DFT results

TaN [P-6m2], WC-type, (10-10)[-12-10] shear, other stress components relaxed | r2SCAN meta-GGA (remark: not checked against measurements) | γ_eng at τ_peak 28 %
Mo(321) with adsorbed BI | rev-vdW-DF2 (remark: some starts fell apart, so it may be short-lived) | net Bader charge of the adsorbate -0.79 e | work function change upon adsorption at one adsorbate per 1.11 nm² -0.09 eV | highest adsorbate normal-mode frequency (harmonic approximation) 530 1/cm
gas-phase reaction PtCl2 → PtCl + Cl | CCSD(T)//PBE0-D3(BJ) (remark: not checked against measurements; the program warned about an electronic state; spin-orbit coupling is treated only roughly) | enthalpy of reaction at 298 K 342.4 kJ mol⁻¹
hydroxylated monoclinic HfO2(-111), with 2.3 terminal OH and 2.3 bridging OH per nm², surface Hf atom (bonded to 7 O; 1.6 Å below the adsorbate-free surface's top heavy atom) beside intact adsorbed aniline, coverage 0.76 per nm² | r²SCAN ΔSCF on r²SCAN+rVV10 geometries (remark: its lab check passed, but had no case like this; its calibration, in a metal, may not carry over; less sure for a transition metal in a compound) | Hf 4f7/2 XPS binding energy referred to the vacuum level of the surface before adsorption and calibrated to a single measured peak 21.63 eV
SnNiLu [Pnma], structure optimized with r2SCAN, axes chosen so that c > a > b | LAK | G/A (ballistic) across (001) 0.344 ×10¹⁵ S/m² | G/A (ballistic) across (100) 0.411 ×10¹⁵ S/m² | G/A (ballistic) across (010) 0.546 ×10¹⁵ S/m² | G/A (ballistic) across (110) 0.505 ×10¹⁵ S/m² | G/A (ballistic) across (101) 0.387 ×10¹⁵ S/m² | G/A (ballistic) across (011) 0.511 ×10¹⁵ S/m²
gas-phase reaction Ru(C2H5)Cp(CO) + HOSiH2OSiH2OH → RuH(OSiH2OSiH2OH)(C2H5)Cp(CO), second reactant: a molecular model of a pair of neighbouring silanols; surface modeled: silica | ωB97X-D3(BJ) | entropy of activation at 298 K with respect to the free reactants (singlet channel, 1 bar standard state) -207.6 J/(mol K) | vibrational zero-point component of Δ‡H on the singlet PES referenced to the separated reactants -0.9 kJ mol⁻¹
the aqueous cleavage of the Zr-N bond of Zr(OH)3-NH2 (a cluster model of the oxidised surface of a nitride of Zr) by OH⁻, 3 further explicit waters, etchant at 1 mol/L, hydrolysis | ωB97M-V/SMD//B3LYP-D4 (remark: this method missed its lab check; the metal has fewer neighbors than in many solids, so may react far more easily than its film; the metal may hold too few waters; ωB97M-V's barriers on metals are below measured ones) | gas-phase electronic contribution to ΔG‡ at 25 °C -8.5 kJ mol⁻¹ | continuum solvation contribution to ΔG‡ at 25 °C 42.3 kJ mol⁻¹ | ZPE contribution to ΔG‡ at 25 °C 2.2 kJ mol⁻¹ | thermal enthalpy contribution to ΔG‡ at 25 °C -3.3 kJ mol⁻¹ | entropic contribution (−TΔS‡) to the Gibbs free energy of activation at 25 °C 7.3 kJ mol⁻¹
Pd2LaSi2 [I4/mmm], single-crystalline, (100) top surface, I ∥ [010], specularity parameter p = 0 at all surfaces | r²SCAN + a Boltzmann size-effect model (remark: not checked against measurements; its bulk resistivity comes from a calculation that missed its lab check) | square-wire resistivity at 295 K and 5 nm linewidth 59.4 micro-ohm cm | square-wire resistivity at 295 K and 10 nm linewidth 42.1 micro-ohm cm | square-wire resistivity at 295 K and 20 nm linewidth 33.3 micro-ohm cm
polar Pca2₁ ZrO2 with cation-site fractions of 6.25% Y and 6.25% Nb, Zr28Y2Nb2O64 SQS (one configuration), (001) film, in-plane strain +2% biaxial, single domain, long axis labelled 1, polarization axis labelled 3 with its sense taken from the fluorite parent | r²SCAN+rVV10 | clamped-ion e33 0.61 C m⁻² | internal-strain term of e33 -3.07 C m⁻² | clamped-ion elastic stiffness C33 405 GPa
H-Si(111) surface with each top Si atom singly terminated, etch step (*Si)SiH2Cl + HCl(g) → *SiH + SiH2Cl2(g) (HCl breaking the last Si-Si back bond), cell area 1.15 nm² | transition-state theory on HSE06-D3(BJ)//r²SCAN+rVV10 with a ωB97M-V cluster correction (remark: r2SCAN+rVV10 missed its lab check on barriers) | log base 10 of the number of barrier crossings per second per open site from the gas at 25 °C and 1 Torr -22.4 | log base 10 of the number of barrier crossings per second per open site from the gas at 250 °C and 1 Torr -11.7 | log base 10 of the number of barrier crossings per second per open site from the gas at 600 °C and 1 Torr -6.0 | log10 of the rate constant in s⁻¹ for reaction from the adsorbed state at 25 °C -16.2 | log10 of the rate constant in s⁻¹ for reaction from the adsorbed state at 250 °C -4.4
gas-phase reaction HfCl4 + cyclo[NHSiH2NHSiH2] → Hf(cyclo[NSiH2NHSiH2])Cl3 + HCl, second reactant: a molecular model of a silazane ring of two Si; surface modeled: silicon nitride | ωB97M-V//ωB97X-D3(BJ) | ratio of the Eckart tunneling-corrected to the uncorrected rate constant for the highest TS at 100 °C 1 | ratio of the Eckart tunneling-corrected to the uncorrected rate constant for the highest TS at 200 °C 1 | ratio of the Eckart tunneling-corrected to the uncorrected rate constant for the highest TS at 300 °C 1 | ratio of the Eckart tunneling-corrected to the uncorrected rate constant for the highest TS at 400 °C 1
gas-phase reaction TiCl4 → TiCl3 + Cl | rev-vdW-DF2//PBE0-D3(BJ) | enthalpy of reaction at 298 K 417.6 kJ mol⁻¹